Computed values

[r2SCAN] amorphous In-Zn oxide (In:Zn = 1:5), Zn atom (with a share of the trapped electrons; neighbours O at 1.86, 1.92 and 1.93 Å; nearest metal Zn at 2.81 Å; 3.41 Å from the defect) at an O vacancy (charge 0; the missing O was bonded to 4 Zn; nearest metals Zn at 1.6 Å, Zn at 1.7 Å, Zn at 1.8 Å, Zn at 2.0 Å and Zn at 3.4 Å) (remark: such values missed their lab check; a learned potential made the glass): ⁶⁷Zn NMR quadrupolar coupling parameter C_Q = 54.6 MHz, EFG asymmetry parameter η = 0.22
[LAK on r2SCAN geometries] amorphous Ga-Zn oxide (Ga:Zn = 1:5), Zn atom (bonded to 4 O; 3.86 Å from the defect) at interstitial H (charge -1; as a hydroxyl; nearest metals Zn at 2.5 Å, Zn at 2.5 Å, Zn at 3.3 Å, Zn at 3.4 Å and Zn at 3.6 Å) (remark: such values missed their lab check; a learned potential made the glass; it may ionize in a larger cell; metals trap two of the electrons, and in HSE06 such forms are almost never as stable as charge +1): ⁶⁷Zn NMR quadrupolar coupling parameter C_Q = 21.1 MHz
[LAK on r2SCAN geometries] non-crystalline Ga-Zn oxide of metal composition Ga:Zn = 1:2, Zn atom (bonded to 4 O; to 3 O without the defect; 1.81 Å from the defect) at an O vacancy (charge 0; the missing O was bonded to 4 Zn; nearest metals Zn at 1.7 Å, Zn at 1.8 Å, Zn at 2.0 Å, Zn at 3.1 Å and Zn at 3.3 Å) (remark: such values missed their lab check; a learned potential made the glass): ⁶⁷Zn NMR quadrupolar coupling parameter C_Q = 26.9 MHz
[r2SCAN] amorphous In-Ga-Zn oxide (In:Ga:Zn = 1:3:6), Zn atom (bonded to 4 O; 3.10 Å from the defect) at interstitial H (charge -1; as H on metal; nearest metals Zn at 1.6 Å, Zn at 1.7 Å, Zn at 2.9 Å, Zn at 3.1 Å and Zn at 3.2 Å) (remark: such values missed their lab check; a learned potential made the glass; usually not the lowest form at this charge; includes a lasting rearrangement of the glass): ⁶⁷Zn NMR quadrupolar coupling parameter C_Q = 15.4 MHz, EFG asymmetry parameter η = 0.37
[r2SCAN] non-crystalline Ga-Zn oxide of metal composition Ga:Zn = 1:1, Zn atom (bonded to 5 O at 2.02 to 2.22 Å), defect-free, melt-quenched sample 5 (remark: such values missed their lab check; a learned potential made the glass): ⁶⁷Zn NMR quadrupolar coupling parameter C_Q = 11.1 MHz, EFG asymmetry parameter η = 0.52
[LAK on r2SCAN geometries] non-crystalline In-Zn oxide of metal composition In:Zn = 1:3, Zn atom (with a share of the trapped electrons; neighbours O at 1.94, 2.02 and 2.04 Å; nearest metal Zn at 2.69 Å; 1.44 Å from the defect) at an O vacancy with one H 3.0 Å away (charge -1; as H on metal; the missing O was bonded to 1 In and 3 Zn; the metals nearest to the vacant site are Zn at 1.4 Å, Zn at 1.5 Å, In at 2.1 Å, Zn at 2.5 Å and Zn at 3.2 Å) (remark: such values missed their lab check; a learned potential made the glass; it may ionize in a larger cell; metals trap two of the electrons, and in HSE06 such forms are almost never as stable as charge +1): ⁶⁷Zn NMR quadrupolar coupling parameter C_Q = -11.7 MHz, EFG asymmetry parameter η = 0.10
[LAK on r2SCAN geometries] amorphous In-Ga-Zn oxide (In:Ga:Zn = 2:1:3), Zn atom (bonded to 5 O; 3.04 Å from the defect) at interstitial H (charge -1; as H on metal; nearest metals Zn at 1.7 Å, Zn at 1.7 Å, Zn at 2.6 Å, Zn at 2.7 Å and Zn at 3.0 Å) (remark: such values missed their lab check; a learned potential made the glass; usually not the lowest form at this charge; includes a lasting rearrangement of the glass): ⁶⁷Zn NMR quadrupolar coupling parameter C_Q = -10.8 MHz
[r2SCAN] non-crystalline In-Zn oxide of metal composition In:Zn = 1:2, Zn atom (bonded to 4 O at 1.95 to 1.99 Å), defect-free, melt-quenched sample 4 (remark: such values missed their lab check; a learned potential made the glass): ⁶⁷Zn NMR quadrupolar coupling parameter C_Q = 7.9 MHz, EFG asymmetry parameter η = 0.44